Computed values

Fe₃Co₄Ge₂(011̄3) surface [P3̄m1, trigonal] by RPBE => adsorption energy of O by RPBE -0.395 eV
Gd2NiPtO6 [P21/c], (11-3) surface by RPBE => adsorption energy of O by RPBE 1.692 eV
ZrTaC₂(101̄4) surface [R3̄m, rhombohedral], slab: large by RPBE => adsorption energy of O by RPBE 0.166 eV
B2 ScCu(110) surface [Pm3̄m, cubic] by RPBE => adsorption energy of O by RPBE -2.41 eV